Calculated properties

According to HSE06, orthorhombic V5Pd [Cmmm, No. 65] (-2.25% uniaxial strain along [001], other dimensions held) has a density of states within about 0.2 eV of the Fermi level of 0.579 states/eV per atom.